First-principles data

otherwise H-covered Ge(110), band of the symmetric stretch of H bonded to B and Ge (one mode per cell) at the reacting site after the step B2H6(g) → BH3* + BH3(g) (at two bonded surface atoms (bare Ge and bare Ge)), 1.4 nm² cell; r2SCAN+rVV10 (remark: not checked against measurements; the product may have lower forms); absolute IR intensity A per cell (E-field perpendicular to the surface) 2.5 km/mol
sapphire (Al2O3), Cl-on-O substitution neighboring a Ga-on-Al substitution, charge +1; r2SCAN (remark: such values missed their lab check, which had only other elements); Al 2p binding energy shift from the defect-free crystal in the initial-state approximation, for one atom 2.4 Å from the defect centre (lower value of 2 site types at this distance) 0.54 eV; Al 2p BE shift vs. defect-free bulk in the initial-state approximation (single atom 2.4 Å from the defect centre, higher-valued of 2 environments at this distance) 0.67 eV; initial-state Al 2p core-level binding energy shift relative to the pristine crystal for an atom 3.0 Å from the defect center 0.52 eV; initial-state Al 2p core-level binding energy shift relative to the pristine crystal for an atom 3.5 Å from the defect center 0.36 eV
hexagonal La2O3 [P-3m1], Zr on La's site next to a vacancy of O, charge 0, spin 1/2, on the O site with 4 La at a mean 2.39 Å, about Cs symmetry, nucleus: La with 7 O at 2.36 to 2.69 Å, 5.85 Å from the atom with the most spin; r2SCAN on HSE06 geometries (remark: hardly checked against measurements for such a metal; this charge is never the stable one; the orbital term is left out, and may be large; the isotropic part lacks core polarization); ¹³⁹La Fermi contact hyperfine coupling 6.94 MHz; b(¹³⁹La) (A∥ = a_iso + 2b) 1.27 MHz
monoclinic ZrO2 [P21/c], Zn on Zr's site, net spin 1 μB at charge -1 and 0 μB at charge -2; HSE06 (remark: one charge is never the lowest (negative U); from an extrapolated curve; such values missed their lab check); Franck–Condon shift dFC in charge state -1, from the geometry of charge state -2 1.09 eV; S (q = -1, from the q = -2 geometry) 30
reaction Cu(P(CH3)3)* → Cu* + P(CH3)3* on Al/Cu-terminated θ-CuAl2(101); optB88-vdW//rev-vdW-DF2 (remark: this method puts whole depositions too far uphill); reaction energy for separately adsorbed reactants and products 0.30 eV
gaseous Fe(dmbd)(CO)3⁺, doublet, cation of: tricarbonyl(2,3-dimethylbutadiene)iron; ωB97X-D3(BJ); lowest integrated Hirshfeld spin density on a single carbonyl ligand 0.01; highest integrated spin density on one carbonyl ligand (Hirshfeld partitioning) 0.02
W2C [P-31m], Cl migration by the interstitial mechanism, in the fastest direction, within the (001) plane, under 1 bar of Cl2, as if the solution stayed dilute and no compound formed; r2SCAN + harmonic transition-state theory (remark: not checked against measurements; reaching this path from the most stable site may cost more); log₁₀[Φ/(atoms m⁻¹ s⁻¹)] at 100 °C -71.7; log₁₀[Φ/(atoms m⁻¹ s⁻¹)] at 400 °C -32.2; log₁₀[Φ/(atoms m⁻¹ s⁻¹)] at 800 °C -13.8
amorphous gallium zinc oxide with an atomic Ga:Zn ratio of 1:1, metal with a share of the trapped electrons at an O vacancy holding one H (charge -1; with two electrons trapped on metals); LAK ΔSCF on r2SCAN geometries (remark: not checked against measurements; a learned potential made the glass; without the cell's charged background, about 0.2 eV higher per unit of positive charge; some sites include a lasting rearrangement of the glass); ΔEB(Ga 2p) relative to the Ga average in the defect-free film (mean of 29 sites where the atom is Ga) -0.54 eV; Ga 2p BE shift vs. the defect-free film's Ga mean (lowest of 29 Ga sites) -1.18 eV; ΔBE(Ga 2p) relative to the Ga mean in the defect-free film (max of 29 Ga sites) 0.06 eV; average Ga 2p BE shift for the 6 sites with 2 O and 1 H nearest neighbors (vs. the Ga mean in the defect-free film) -0.36 eV; mean Ga 2p binding energy of the 21 sites bound to 3 O minus that of all Ga atoms in the defect-free film -0.60 eV
bare Rh(111), ordered monolayer of the alkyne C12H5F17 (R-C≡CH → RCC* + ½ H2, R = 1H,1H,2H,2H-perfluorodecyl), 2.3 molecules per nm², 1 per cell; r2SCAN+rVV10 on rev-vdW-DF2 geometries (remark: not checked against measurements); energy of reaction per attached molecule starting from the unfunctionalised substrate and the gas (negative if downhill) -3.10 eV; work function Φ of the uncoated substrate 5.24 eV
amorphous In-Ga-Zn oxide (In:Ga:Zn = 2:3:1), Ga atom (bonded to 4 O at 1.83 to 1.86 Å) (the 2nd highest in coupling of 3 such), defect-free, quenched sample 7; r2SCAN with semicore states (remark: such values missed their lab check; a learned potential made the glass); ⁷¹Ga QCC (C_Q) 13.2 MHz
ordered Ga0.75Al0.25P [P-43m], B interstitial, an ordered alloy; HSE06 (remark: a lower state may be missing; a charge may not be stable; this method missed its lab check); (3+/+) defect level above the top of the valence band 0.20 eV; (3+/+) defect level below the bottom of the conduction band 2.08 eV
gas-phase dissociative ionization e⁻ + SeH(NHtBu) → SeH⁺ + NHtBu + 2 e⁻; ωB97M-V//ωB97X-D3(BJ) (remark: not checked against measurements); 0 K thermochemical threshold energy 11.98 eV
wurtzite GaN [P63mc], Ca-on-Ga substitution neighboring a S-on-N substitution, in its lowest form at each charge; DD-r2SCAN (remark: not checked against measurements); relaxation volume ΔV_rel of the 0 charge state 22.2 Å³; strain derivative of the formation energy in charge state 0 under tensile biaxial strain in the (001) plane -550 meV/%; slope of defect formation energy vs. axial tensile strain, uniaxial stress in the [100] direction, q = 0 -185 meV/%
GaAs(110), with one OH on each top Ga and one H on each top As, Ti atom (in Cl3Ti; bonded to 3 Cl, and to O of the surface) of the adsorbed product of the step O-H* + TiCl4 → O-TiCl3* + HCl, coverage 0.74 per nm²; HSE06 ΔSCF on r2SCAN+rVV10 geometries (remark: its lab check passed, but had no case like this; the surface is metastable, as it has a lower form; its calibration, in a metal, may not carry over; the product may have lower forms; less sure, as electrons probably drifted into a level that the hole pulls down; less sure for a transition metal in a compound); EB(Ti 2p3/2) (adsorbate-free surface E_vac = 0, calibrated to one experimental line) 462.27 eV
α-quartz SiO2(10-10) with 7.6 vicinal ≡Si-OH per nm², O atom (bonded to O and Si of the surface) of reacted atomic O (turned into HO2 (with OH from the slab, on Si)), coverage 0.76 per nm²; r2SCAN ΔSCF on r2SCAN+rVV10 geometries (remark: not checked against measurements; other products may be lower); O 1s initial-state shift vs. O bound to 2 H in H2O(g) 1.98 eV
amorphous gallium zinc oxide with an atomic Ga:Zn ratio of 1:2, Zn atom (bonded to 4 O; 3.91 Å from the defect) (the higher in coupling of 2 such) at an O vacancy (charge +2; the missing O was bonded to 1 Ga and 3 Zn; nearest metals Ga at 2.1 Å, Zn at 2.3 Å, Zn at 2.4 Å, Zn at 2.5 Å and Zn at 3.2 Å); r2SCAN (remark: such values missed their lab check; a learned potential made the glass); zinc-67 quadrupolar coupling C_Q 26.7 MHz; quadrupolar asymmetry parameter ηQ 0.45